First-principles data

With r2SCAN+rVV10, we obtain for the reaction C4H9S* + H2O → BuSH + OH* at a full inhibitor layer of butanethiol (bound by BuSH + OH* → C4H9S* + H2O; 3.1 per nm²) on amorphous Ta2O5 with 4.7 OH/nm² (1.27 nm² supercell) (remark: one patch of a glass that a learned potential made; the slab has a lower form) a d_O-Ta (new bond, product state) of 1.88 Å.